Task: estimate the HSE06 hybrid DFT result for In3GaAl4O12 (space group R3, no. 146).
Answer: calculated energy gap 4.48 eV

Q: What does DFT (PBE) give for ZrSi3O8 (space group P2/m, no. 10)?
A: The formation enthalpy is -2.67 eV atom⁻¹.

Q: What does r2SCAN+rVV10 give for C49 zirconium disilicide ((001) biaxial strain, ε = +3.6%)?
A: The N(E) within ~0.2 eV of EF is 0.266 states/eV per atom.

Q: What does r2SCAN+rVV10 give for cubic perovskite lead titanate (remark: doubtful)?
A: The electron effective mass m* is 0.70 m_0.

Q: What does rev-vdW-DF2 give for WMoSe4 (space group P-3m1) (at 6 GPa)?
A: The a-axis lattice constant is 3.243 Å, the c lattice constant is 24.68 Å, the density is 8.801 g/cm³, the average distance from each atom to its closest neighbor is 2.521 Å, the shortest center-to-vertex distance in the Mo coordination polyhedron is 2.517 Å and the longest Mo–X distance (X = first-shell neighbor) is 2.517 Å.

Q: What does mBJ give for tin dioxide (space group P4_2/nmc, no. 137)?
A: The calculated energy gap is 2.35 eV.
In experiments on SnO2 (phase not stated), the band gap is 3.6 eV (macroscopic bulk).

Q: What does r2SCAN+D3(BJ) give for ReSeS (space group P-3m1)?
A: The formation enthalpy is -0.26 eV atom⁻¹.

Task: estimate the PET-OMat-S (machine-learned potential) result for Cu2SbBr (space group P3m1).
Answer: polycrystalline shear modulus in the Voigt-Reuss-Hill approximation 14.51 GPa, Young's modulus (Voigt–Reuss–Hill average) 39.36 GPa, elastic constant C11 49.49 GPa, elastic constant C12 29.12 GPa, elastic constant C13 45.03 GPa and elastic constant C33 133.7 GPa

Task: estimate the r2SCAN meta-GGA result for zinc silicon nitride (space group R3m, no. 160).
Answer: bulk elastic modulus 189 GPa

Q: What does DFT (PBE) give for WMoO6 (space group Cmm2) (+1% uniaxial strain along [010])?
A: The atomic volume is 14.5 Å³/atom.

Task: estimate the DFT (PBEsol) result for LiZn2 (space group P6/mmm, no. 191).
Answer: atomic volume 14.4 Å³/atom

Q: What does DFT (PBEsol) give for Ni2AsI (space group R3m, no. 160) (remark: without LO-TO splitting)?
A: The highest optical phonon frequency at Γ is 274 cm^-1.

Q: What does non-SCC DFTB+LJ (tight binding) give for h-boron nitride (ε_[1-100] = -0.8%, uniaxial)?
A: The electron effective mass m* is 0.57 m_0.

Task: estimate the DFT (PBEsol) result for tetragonal ruthenium sesquisilicide (space group P-4c2, no. 116) (ε_[001] = -3%, uniaxial).
Answer: strain energy Es 11.06 meV/atom and stress along the uniaxial loading direction (positive for tension) -8.641 GPa

Q: What does r2SCAN meta-GGA give for SrCaRu2O6 (space group P4/mmm, no. 123) (remark: doubtful)?
A: The net spin moment is 0.41 μB per atom.

Q: What does vdW-DF-C09 give for Fe9PtPd2 (space group P4/mmm, no. 123) (remark: doubtful: it includes the strain energy of another functional's geometry)?
A: The formation enthalpy is 0.06 eV atom⁻¹.

Task: estimate the DFT (PBEsol) result for Cs2SeBr6 (space group Fm-3m) (+0.5% biaxial strain in the (001) plane).
Answer: density 4.474 g/cm³, average distance from each atom to its closest neighbor 2.844 Å, shortest center-to-vertex distance in the Br coordination polyhedron 2.576 Å, longest Br–X distance (X = first-shell neighbor) 2.578 Å and strain component in the direction normal to (001) -0.447 %

Task: estimate the DFT (PBEsol) result for CdSnSi2O7 (space group C2, no. 5) (ε_biax = +1.5% in the (001) plane, all other strains zero).
Answer: harmonic mean of the directional hole effective masses 2.268 m_0

Q: What does DFT (PBE) give for Pb3S2Se (space group P-3m1, no. 164) (+1.5% axial strain along [11-20] at fixed cross-section)?
A: The calculated energy gap is 0.22 eV.

Task: estimate the optB88-vdW result for ordered AlP0.4As0.6 (space group R3m, no. 160).
Answer: harmonic mean of the directional hole effective masses 0.318 m_0

Q: What does PBE+D3(BJ) give for B2NP (space group P-6m2, no. 187)?
A: The a-axis lattice constant is 2.915 Å, the c lattice constant is 7.116 Å, the density is 2.112 g/cm³, the average distance from each atom to its closest neighbor is 1.683 Å, the shortest center-to-vertex distance in the P coordination polyhedron is 1.683 Å and the longest P–X distance (X = first-shell neighbor) is 1.683 Å.

Q: What does DFT (PBEsol) give for AgCuAl2 (space group Cm, no. 8) (ε_[001] = +0.8%, uniaxial)?
A: The calculated energy gap is 0.00 eV.

Q: What does DFT-LDA give for T2-Mo5B2Si (at p = 7.5 GPa)?
A: The N(E) within ~0.4 eV of EF is 0.614 states/eV per atom.

Task: estimate the r2SCAN+rVV10 result for zirconium diselenide (space group P-3m1, no. 164) (remark: without LO-TO splitting).
Answer: highest optical phonon frequency at Γ 252 cm^-1

Q: What does SCAN give for body-centered cubic silver?
A: The bulk elastic modulus is 119 GPa.
In the lab, Ag (fcc, Fm-3m) shows a bulk modulus of 100 GPa.

Task: estimate the vdW-DF-cx result for Mg7Al (space group P-6m2).
Answer: atomic volume 22.0 Å³/atom

Task: estimate the DFT (PBE) result for zinc blende gallium bismuthide.
Answer: bulk elastic modulus 37 GPa

Q: What does DFT-LDA give for Ga4TeSeS2 (space group P3m1, no. 156) ((0001) biaxial strain, ε = -3%)?
A: The atomic volume is 22.6 Å³/atom.

Task: estimate the vdW-DF-C09 result for beta-Si3N4 (space group P63/m) (started as P63).
Answer: ΔE (vs. P31c phase) -1.63 meV/atom

Q: What does r2SCAN meta-GGA give for Co2GaAl (space group P4/mmm) (+3% uniaxial strain along [110])?
A: The N(E) within ~0.2 eV of EF is 0.487 states/eV per atom and the mean Fermi speed is 2.370 10⁵ m/s.

Task: estimate the r2SCAN meta-GGA result for Ge5Sn (space group P2/m).
Answer: calculated energy gap 0.00 eV

Task: estimate the PET-OMAD-S+D3(BJ) (machine-learned potential) result for defect chalcopyrite cadmium thiogallate.
Answer: formation enthalpy -0.79 eV atom⁻¹